Within r²SCAN+rVV10, the reaction [C4H9O3P]H* + MoF6 → [C4H9O3P]MoF5* + HF at a full inhibitor layer of butylphosphonic acid (bound by BuPO3H2 → PC4H10O3* + ½ H2; 5.4 per nm²), less one molecule per cell, on bare W(110) surface (1.48 nm² cell) (remark: an unconfirmed saddle; the reference layer relaxed to a lower form) is found to have a H–F distance between the reacting atoms in the transition state of 0.96 Å, a Mo–O distance between the reacting atoms in the transition state of 2.14 Å, an O–H distance between the reacting atoms in the transition state of 2.03 Å and a Mo–F distance between the reacting atoms in the transition state of 2.95 Å.